CaSnTeO6 (P312), electrons by HSE06 + spin-orbit coupling => highest power factor over relaxation time (300 K) 2.7 ×10¹⁰ W/(m K² s), highest power factor over relaxation time (600 K) 7.4 ×10¹⁰ W/(m K² s), highest power factor over relaxation time (900 K) 13 ×10¹⁰ W/(m K² s)
trigonal Ca4Bi2O9 (P-3c1, no. 165), at 600 K by DFT (r2SCAN) => cubic forces at classical thermal displacements percent of harmonic 24, four phonon percent of heat carrying phonons scattering 7, tunnelling percent of conductivity 18
monoclinic In3AsTeSe2 (Cm, no. 8), conduction electrons by HSE06 + spin-orbit coupling => Seebeck coefficient at 300 K (doping 1e+18 per cm³) -226 μV/K, Seebeck coefficient at 300 K (doping 1e+19 per cm³) -80 μV/K, Seebeck coefficient at 300 K (doping 1e+20 per cm³) -24 μV/K
Bi12FeO20 (I222) by r2SCAN+U => mean on site force constant (Bi) 218 N/m, mean on site force constant (Fe) 407 N/m, mean on site force constant (O) 147 N/m